crystal; system; method; remark; result
amorphous HfO2 with 6.7 OH per nm²; C atom (bonded to 2 H, N and C) of intact adsorbed HNEtMe, coverage 0.84 per nm²; r2SCAN+rVV10; one small patch, and a learned potential made the glass; "length of the shortest carbon–hydrogen bond 1.09 Å; longest C-H bond distance 1.10 Å; C–N bond length 1.48 Å; interatomic distance between bonded C atoms 1.51 Å; z − z(top heavy atom of the adsorbate-free surface) -0.3 Å"
non-crystalline InGaZnO₄ carrying 6.9 OH per nm² of surface; "C atom (in C12H33HfN4; bonded to 2 H, N and C; one of 4 alike) of reacted Hf(NEtMe)4 (turned into C12H33HfN4 (with H from the slab, on Ga and O)), coverage 0.43 × 10¹⁴ cm⁻²"; r2SCAN+rVV10; "one small patch, and a learned potential made the glass; the surface is metastable, as it has a lower form; other products may be lower"; "length of the shortest carbon–hydrogen bond 1.09 Å; longest C-H bond distance 1.10 Å; C–N bond length 1.45 Å; interatomic distance between bonded C atoms 1.53 Å; z − z(top heavy atom of the adsorbate-free surface) 3.8 Å"
α-cristobalite SiO2(101) with 4.9 single silanols per nm²; "C atom (in C8H23N4Ta; bonded to 3 H and N; one of 7 alike) of the adsorbed product of the step O-Ta(NMe2)4* + H → O-Ta(NMe2)3(NMeCH2)* + H2 (earlier: Ta(NMe2)5 binds at O-H and loses NMe2 as HNMe2), coverage 0.61 per nm²"; r2SCAN+rVV10; the product may have lower forms; "length of the shortest carbon–hydrogen bond 1.09 Å; longest C-H bond distance 1.10 Å; C–N bond length 1.46 Å; z − z(top heavy atom of the adsorbate-free surface) 2.7 Å"